{"formula": "orthorhombic Cl3 Li2 Tl1(010) slab", "sg": "Immm", "case": "slab thickness = 5.1 Å", "xc": "DFT-LDA", "calculated direct band gap [eV]": 4.353}